With r²SCAN, we obtain for TiNbP (space group Pnma) a computed band gap E_g of 0.00 eV.
With r2SCAN+rVV10 shifted to the HSE06 gap, we obtain for Cu3PdBr8 (space group C2/m) a computed absorption onset energy minus bandgap of 0.26 eV, a lowest photon energy with direct absorption coefficient α_dir ≥ 10 μm⁻¹ of 2.39 eV, an absorption coefficient at 589 nm from direct transitions of 0.80 per μm and a photovoltaic efficiency limit of a 0.5 μm film from direct optical transitions of 18.1 %.
With r²SCAN, we obtain for Y2AgGa3 (space group P63/mmc, #194) a reflectivity at 450 nm of 49 %, a reflectivity at 550 nm of 49 %, a reflectivity at 633 nm of 54 % and a reflectivity at 650 nm of 55 %.
With HSE, we obtain for SrHoSi4N7 (space group P63mc) (remark: 4f levels left out) a computed band gap E_g of 4.20 eV.